Calculated properties

[r2SCAN+rVV10 with HSE06 band edges] Fm-3m SrF2(110)/R-3m RbNdS2(10-14) heterostructure, lattice match 2 (remark: 4f levels left out): valence-band edge of SrF2 above that of RbNdS2 = -4.60 eV, conduction-band edge of SrF2 above that of RbNdS2 = 1.40 eV
[r2SCAN+rVV10 with HSE06 band edges] I41/a CaMoO4(001)/F-43m ZnS(100) heterostructure: valence-band edge of CaMoO4 above that of ZnS = -2.83 eV, conduction-band edge of CaMoO4 above that of ZnS = -1.41 eV
[r2SCAN+rVV10 with HSE06 band edges] Fm-3m KI(100) on P-421m AgYTe2(100), fit 2: valence-band edge of KI above that of AgYTe2 = -0.168 eV, conduction-band edge of KI above that of AgYTe2 = 3.11 eV
[r2SCAN+rVV10 with HSE06 band edges] 4H SiC(10-10)/P63mc AlN(10-10) heterostructure, lattice match 2: valence-band edge of SiC above that of AlN = 0.756 eV, conduction-band edge of SiC above that of AlN = -1.75 eV
[r2SCAN+rVV10 with HSE06 band edges] P63mc AlN(10-10) on I-42d MgSiAs2(100): valence-band edge of AlN above that of MgSiAs2 = -2.28 eV, conduction-band edge of AlN above that of MgSiAs2 = 1.61 eV
[r2SCAN+rVV10 with HSE06 band edges] R-3m BaNiF6(11-20) on C2/c SrSiO3(10-1): valence-band edge of BaNiF6 above that of SrSiO3 = -2.27 eV, conduction-band edge of BaNiF6 above that of SrSiO3 = -4.74 eV
[r2SCAN+rVV10 with HSE06 band edges] Pm-3m BaZrO3(100)/P42/nmc ZrO2(001) heterostructure: valence-band edge of BaZrO3 above that of ZrO2 = 1.69 eV, conduction-band edge of BaZrO3 above that of ZrO2 = 0.673 eV
[r2SCAN+rVV10 with HSE06 band edges] Pm-3m KMgF3(100)/Cmcm Sr3Sn2O7(100) heterostructure: valence-band edge of KMgF3 above that of Sr3Sn2O7 = -3.69 eV, conduction-band edge of KMgF3 above that of Sr3Sn2O7 = 1.98 eV
[r2SCAN+rVV10 with HSE06 band edges] P4/nmm CaHCl(001)/P-3m1 Sm2O2S(01-11) heterostructure (remark: 4f levels left out): valence-band edge of CaHCl above that of Sm2O2S = -0.855 eV, conduction-band edge of CaHCl above that of Sm2O2S = 0.134 eV
[r2SCAN+rVV10 with HSE06 band edges] Fm-3m CaO(100) on I4/mmm Ca4P2O(001): valence-band edge of CaO above that of Ca4P2O = -2.14 eV, conduction-band edge of CaO above that of Ca4P2O = 1.13 eV
[r2SCAN+rVV10 with HSE06 band edges] Pnma CaZrO3(001) on F-43m CdTe(110): valence-band edge of CaZrO3 above that of CdTe = -2.44 eV, conduction-band edge of CaZrO3 above that of CdTe = 1.90 eV
[r2SCAN+rVV10 with HSE06 band edges] P-43m Cu3TaS4(110)/Pnma NdGaO3(100) heterostructure (remark: 4f levels left out): valence-band edge of Cu3TaS4 above that of NdGaO3 = 2.43 eV, conduction-band edge of Cu3TaS4 above that of NdGaO3 = -0.397 eV
[r2SCAN+rVV10 with HSE06 band edges] Fm-3m NaI(100)/Pmn21 Te2SO7(010) heterostructure: valence-band edge of NaI above that of Te2SO7 = 3.20 eV, conduction-band edge of NaI above that of Te2SO7 = 2.84 eV
[r2SCAN+rVV10 with HSE06 band edges] R-3c GaF3(10-14)/Fm-3m KBr(100) heterostructure: valence-band edge of GaF3 above that of KBr = -4.45 eV, conduction-band edge of GaF3 above that of KBr = -2.20 eV
[r2SCAN+rVV10 with HSE06 band edges] Fm-3m SrF2(110)/Imma Zn2SnO4(001) [spinel (100)] heterostructure: valence-band edge of SrF2 above that of Zn2SnO4 = -2.64 eV, conduction-band edge of SrF2 above that of Zn2SnO4 = 3.62 eV
[r2SCAN+rVV10 with HSE06 band edges] Fm-3m LiCl(100)/Fm-3m Mg2Ge(110) heterostructure, lattice match 2: valence-band edge of LiCl above that of Mg2Ge = -4.31 eV, conduction-band edge of LiCl above that of Mg2Ge = 3.16 eV
[r2SCAN+rVV10 with HSE06 band edges] P42/nmc HfO2(101) on P-3m1 Hf2N2S(0001): valence-band edge of HfO2 above that of Hf2N2S = -2.15 eV, conduction-band edge of HfO2 above that of Hf2N2S = 2.41 eV
[r2SCAN+rVV10 with HSE06 band edges] P63mc ZnO(11-20) on I-42d AgGaTe2(101): valence-band edge of ZnO above that of AgGaTe2 = -2.23 eV, conduction-band edge of ZnO above that of AgGaTe2 = -0.770 eV
[r2SCAN+rVV10 with HSE06 band edges] P-3m1 MgBr2(0001)/P4mm PbTiO3(100) heterostructure: valence-band edge of MgBr2 above that of PbTiO3 = -2.09 eV, conduction-band edge of MgBr2 above that of PbTiO3 = 0.512 eV
[r2SCAN+rVV10 with HSE06 band edges] I41/amd TbAsO4(100)/R-3m CdCN2(11-20) heterostructure (remark: 4f levels left out): valence-band edge of TbAsO4 above that of CdCN2 = -2.54 eV, conduction-band edge of TbAsO4 above that of CdCN2 = -0.141 eV
[r2SCAN+rVV10 with HSE06 band edges] Fm-3m KF(100)/Ibam Na3AgO2(001) heterostructure: valence-band edge of KF above that of Na3AgO2 = -5.08 eV, conduction-band edge of KF above that of Na3AgO2 = 1.02 eV
[r2SCAN+rVV10 with HSE06 band edges] Ibam Ba2ZnSb2(110) on P42/mnm MgF2(110): valence-band edge of Ba2ZnSb2 above that of MgF2 = 7.80 eV, conduction-band edge of Ba2ZnSb2 above that of MgF2 = -1.22 eV
[r2SCAN+rVV10 with HSE06 band edges] F-43m BeSe(110)/Ia-3 Y2O3(110) heterostructure: valence-band edge of BeSe above that of Y2O3 = 2.40 eV, conduction-band edge of BeSe above that of Y2O3 = 0.0605 eV
[r2SCAN+rVV10 with HSE06 band edges] Fm-3m NaCl(110)/I-42d CuBSe2(101) heterostructure: valence-band edge of NaCl above that of CuBSe2 = -3.73 eV, conduction-band edge of NaCl above that of CuBSe2 = 0.612 eV
[r2SCAN+rVV10 with HSE06 band edges] P21/c HfO2(11-1)/R-3m AgInO2(01-12) heterostructure: valence-band edge of HfO2 above that of AgInO2 = -1.09 eV, conduction-band edge of HfO2 above that of AgInO2 = 2.96 eV
[r2SCAN+rVV10 with HSE06 band edges] Fd-3m Ge(110)/Pn-3m SiC2N4(110) heterostructure: valence-band edge of Ge above that of SiC2N4 = 2.49 eV, conduction-band edge of Ge above that of SiC2N4 = -2.40 eV
[r2SCAN+rVV10 with HSE06 band edges] Fm-3m SrO(100)/I41/a SrMoO4(001) heterostructure: valence-band edge of SrO above that of SrMoO4 = 1.68 eV, conduction-band edge of SrO above that of SrMoO4 = 1.27 eV
[r2SCAN+rVV10 with HSE06 band edges] Fm-3m BaTe(100)/Fd-3m Si(100) heterostructure: valence-band edge of BaTe above that of Si = -0.841 eV, conduction-band edge of BaTe above that of Si = 0.0873 eV
[r2SCAN+rVV10 with HSE06 band edges] Fm-3m KF(100)/F-43m AlAs(100) heterostructure: valence-band edge of KF above that of AlAs = -3.73 eV, conduction-band edge of KF above that of AlAs = 2.69 eV
[r2SCAN+rVV10 with HSE06 band edges] Fm-3m Li2S(111)/C2/m MnPS3(001) heterostructure: valence-band edge of Li2S above that of MnPS3 = 1.58 eV, conduction-band edge of Li2S above that of MnPS3 = 2.92 eV
[r2SCAN+rVV10 with HSE06 band edges] R-3c Al2O3(0001)/P-3m1 Er2O2Se(0001) heterostructure (remark: 4f levels left out): valence-band edge of Al2O3 above that of Er2O2Se = -3.25 eV, conduction-band edge of Al2O3 above that of Er2O2Se = 1.97 eV
[r2SCAN+rVV10 with HSE06 band edges] Fm-3m BaF2(111)/C2221 Y3TaO7(110) heterostructure: valence-band edge of BaF2 above that of Y3TaO7 = -2.72 eV, conduction-band edge of BaF2 above that of Y3TaO7 = 1.05 eV